Computed values

3C-carborundum, O-on-C substitution adjacent to a vacancy on the Si sublattice (O_{C}–V_{Si}), 3C polytype, charge +1, spin 3/2, about C3v symmetry, nucleus: C with 4 Si at 1.88 to 1.89 Å, 2.92 Å from the atom with the most spin, mean of 6 alike / DD-PBE0 on HSE06 geometries (remark: a state with opposed spins is lower; not HSE06's ground state) / ¹³C isotropic hyperfine parameter a_iso 5.65 MHz / dipolar ¹³C hyperfine coupling constant T (A∥ = a_iso + 2T) 1.63 MHz / N↑ − N↓ in the atom's Voronoi cell 0.043 electrons